Simulation summary

BaCo2As2 (I4/mmm) by MACE-MPA-0 (machine-learned potential) => cell volume per atom 20.2 A^3/atom